Compound & Space group & Case & Method & m$_e$* [m0] \\
\hline
AuScF4 & Cmmm & - & PBE+D3(BJ) & 0.75 \\
Ge5 N8 Sn1 & F-43m, cubic & -1.6% uniaxial strain along [001] & GLLB-SC & 0.16 \\
Ga1 Mg1 O4 Sc1 & R3m, rhombohedral & +1.5% biaxial strain in the (0001) plane & PBEsol & 0.41 \\
Al1 Ga2 Lu1 O6 & Cm, monoclinic & - & PBEsol & 0.34 \\